Calculated properties

| Compound | System | Theory | Remark | Result |
|---|---|---|---|---|
| reaction IrCl(g) + e⁻ → Ir⁺(g) + Cl⁻(g) + e⁻ | - | ωB97M-V//ωB97X-D3(BJ) | not checked against measurements; a ground state's spin is unsure | 0 K thermochemical threshold energy 8.88 eV |
| Si(100)-(2×1) with the dangling bond of every dimer atom saturated by one Cl | Cl atom (in Cl2MoO2; bonded to Mo; one of 2 alike) of reacted MoO2Cl2 (turned into Cl3MoO2 (with Cl from the slab, on Si)), coverage 0.85 per nm² | r²SCAN on r²SCAN+rVV10 geometries | other products may be lower | Q_Bader of Cl (ground state) -0.45 e; initial-state ΔBE(Cl 2p3/2) range across like atoms (max − min) 0.09 eV |
| amorphous SiO2 with 4.1 OH/nm² | band of the antisymmetric Si-O stretch of O bonded to two Si (the lower in wavenumber of 2 such; one mode per cell) at the reacting site after the step O-H* + O-SiCl3* → (O)2SiCl2* + HCl (earlier: SiCl4 binds at O-H and loses Cl as HCl), 1.5 nm² cell | PBEsol | such values missed their lab check in r2SCAN+rVV10; one small patch, and a learned potential made the glass; the product may have lower forms | ω_harm 946 cm^-1 |
| Al(CH3)2 adsorbed on an aluminum-terminated RuAl(100) slab precovered with 22.3 ruthenium atoms per nm² | 1.07 nm² cell | RPBE//rev-vdW-DF2 | the same calculation in rev-vdW-DF2 missed its lab check on clean surfaces; the program warned about an electronic state; an adsorbed state may be short-lived; the layer is metastable | E_form (ref. Al(s), CH4(g), H2(g)) -0.62 eV; change in adsorption energy relative to the clean surface (positive = weaker binding) -2.08 eV |
| gas-phase reaction GaMe2(OAc) → GaMe2 + OAc | - | a collision-limit estimate on ωB97M(2)//PBE0-D3(BJ) | not checked against measurements | log10 of the upper limit to the high-pressure-limit rate constant (s⁻¹) at 200 °C -35.0; log10 of the upper limit to the high-pressure-limit rate constant (s⁻¹) at 300 °C -25.5; log10 of the upper limit to the high-pressure-limit rate constant (s⁻¹) at 400 °C -18.8 |
| GaAs(110) slab, initially bare, with Cl surface coverage of 1.5 atoms per square nanometre | removal of one surface atom as GaCl(g), 1.35 nm² cell | rev-vdW-DF2//r²SCAN+rVV10 | not checked against measurements; an upper bound | lowest removal energy found among the sites, with any ligands supplied by the surface 1.93 eV |
| the reaction CH3CHCHN(CH2)CH2* → CH2CHCHN(CH2)CH2* + H* on Si-terminated NiSi2(111) | - | harmonic transition-state theory on RPBE//rev-vdW-DF2 | - | log10 of the forward rate constant in s⁻¹ at 200 °C 2.2; log10 of the forward rate constant in s⁻¹ at 300 °C 4.1; log10 of the forward rate constant in s⁻¹ at 400 °C 5.4; log10 k_b (s⁻¹ per site, unit coverages) at 300 °C 9.5 |
| amorphous Al2O3 with 7.2 OH/nm² | (dimethylamino)dimethyl(3,3,3-trifluoropropyl)silane adsorbed, 1.11 nm² cell | transition-state theory on HSE06-D3(BJ)//r²SCAN+rVV10 | not checked against measurements; one patch of a glass that a learned potential made; the slab has a lower form | Arrhenius activation energy of molecular desorption at 250 °C 1.19 eV; log10 of the first-order rate constant for molecular desorption in s⁻¹ at 150 °C 6.8; log10 of the first-order rate constant for molecular desorption in s⁻¹ at 250 °C 9.6; log10 of the first-order rate constant for molecular desorption in s⁻¹ at 350 °C 11.4; log10 of the first-order rate constant for molecular desorption in s⁻¹ at 450 °C 12.7 |